Computed values

magnesium germanium nitride (MgGeN2) in I-42d, P = 3 GPa; GGA-PBEsol; lowest ω_opt(Γ) (< 0 if imaginary): 250.9 cm-1; directionally averaged lattice thermal conductivity κ_L at room temperature: 63.53 W/(m K); κ_L (⊥ c, 300 K): 62.36 W/(m K); c-axis phonon thermal conductivity κ_ph at room temperature: 65.85 W/(m K); average κ_L at room temperature (isotopically pure): 70.72 W/(m K)